crystal, symmetry, system, method, result
As2S3 (diarsenic trisulfide), Pnma, on the lattice of Sb2S3, r2SCAN+D3(BJ), mean distance to the nearest neighbour 2.287 Å; mean distance from the As site to its first shell of neighbours 2.491 Å
Mn2IrRu2PtAl2, P-4m2, on the lattice of Mn2IrCo2PtAl2, r2SCAN, mean distance to the nearest neighbour 2.558 Å; mean distance from the Ru site to its 8 nearest neighbours 2.563 Å
Co3Ni2, P4/mmm, "+2.25% biaxial strain in the (110) plane, other dimensions held", PBEsol, mean distance to the nearest neighbour 2.461 Å; shortest distance from Co to its first shell of neighbours 2.461 Å; longest distance from Co to its first shell of neighbours 2.527 Å
Pb4Sn2Se5Te, P3m1, +3.6% shear strain between [1-100] and [11-20], PBEsol, mean distance to the nearest neighbour 2.996 Å; shortest distance from Sn to its first shell of neighbours 2.950 Å; longest distance from Sn to its first shell of neighbours 3.087 Å
TiNbO4, I-4m2, on the lattice of HfNbO4, r2SCAN, mean distance to the nearest neighbour 2.034 Å; mean distance from the Ti site to its 6 nearest neighbours 2.078 Å
CoOF (cobalt(III) oxyfluoride), P4_12_12, on the lattice of TiOF, r2SCAN, mean distance to the nearest neighbour 1.862 Å; mean distance from the Co site to its 6 nearest neighbours 2.038 Å
RbRuO3, R-3m, on the lattice of KRuO3, r2SCAN, mean distance to the nearest neighbour 2.124 Å; mean distance from the Rb site to its 6 nearest neighbours 2.859 Å
GeO2 (germanium oxide), P2_1/c, on the lattice of TiO2, HSE06, mean distance to the nearest neighbour 1.791 Å; mean distance from the Ge site to its 7 nearest neighbours 2.047 Å
Ba3Ni2O5, Cmmm, on the lattice of Sr3Ni2O5, r2SCAN, mean distance to the nearest neighbour 2.083 Å; mean distance from the Ba site to its first shell of neighbours 2.577 Å
wolframite indium orthotantalate, -, "+1% biaxial strain in the (001) plane, other dimensions held", HSE06, mean distance to the nearest neighbour 1.970 Å; shortest distance from O to its first shell of neighbours 1.898 Å; longest distance from O to its first shell of neighbours 2.150 Å
Ba2Ag4Sn3P, P-4m2, +4.5% shear strain between [110] and [001], r2SCAN, mean distance to the nearest neighbour 2.912 Å; shortest distance from Ag to its first shell of neighbours 2.724 Å; longest distance from Ag to its first shell of neighbours 2.807 Å
Mg2AsBiO6, R3, on the lattice of Mg2ScBiO6, r2SCAN, mean distance to the nearest neighbour 1.941 Å; mean distance from the As site to its 6 nearest neighbours 1.871 Å
21R-carborundum, -, +6.75% shear strain between [1-100] and [0001], r2SCAN, mean distance to the nearest neighbour 1.867 Å; shortest distance from C to its first shell of neighbours 1.863 Å; longest distance from C to its first shell of neighbours 1.917 Å
Fe2Pt3Pd2, C2/m, on the lattice of Fe2Pt3Ni2, PBEsol, mean distance to the nearest neighbour 2.561 Å; mean distance from the Pd site to its 12 nearest neighbours 2.640 Å
Ti2NbN3, Immm, "-3% biaxial strain in the (010) plane, other dimensions held", r2SCAN, mean distance to the nearest neighbour 2.065 Å; shortest distance from N to its first shell of neighbours 2.044 Å; longest distance from N to its first shell of neighbours 2.153 Å
WMoRuCo5, C2, "-2.4% uniaxial strain along [010], other dimensions held", r2SCAN, mean distance to the nearest neighbour 2.457 Å; shortest distance from Ru to its first shell of neighbours 2.446 Å; longest distance from Ru to its first shell of neighbours 2.602 Å